DFT (PBE) predicts that ordered Al0.5In0.5N in P4/mmm (remark: doubtful: it includes the strain energy of another functional's geometry) has an AlN–InN mixing energy (Fm-3m endmembers as reference) of 314.8 meV per atom.
revPBE gives ordered Al0.25In0.75N in Pm-3m (remark: doubtful: it includes the strain energy of another functional's geometry) an AlN–InN mixing energy (Fm-3m endmembers as reference) of 208.9 meV per atom.
rVV10 predicts that ordered Al0.75In0.25N in Pm-3m (remark: doubtful: it includes the strain energy of another functional's geometry) has an AlN–InN mixing energy (Fm-3m endmembers as reference) of 263.0 meV per atom.